First-principles data

When Cu(cyclo[CH2CH2CHCHCH2CHCHCH])(hfac) adsorbed on Al/Cu-terminated η2-CuAl(001) (axes b < c < a) (hfac: hexafluoroacetylacetonate) is calculated with rev-vdW-DF2 (remark: close to its periodic image, so may depend on the cell's size), the shortest adsorbate-surface Cu-Cu bond length is 2.43 Å, the nearest-neighbour Cu_ads–Al_surf distance is 2.50 Å, the nearest-neighbour C_ads–Al_surf distance is 2.12 Å, the nearest-neighbour O_ads–Al_surf distance is 1.77 Å, the longest C–C bond in the adsorbed species is 1.54 Å and the d(Cu–C) in the adsorbate is 2.20 Å.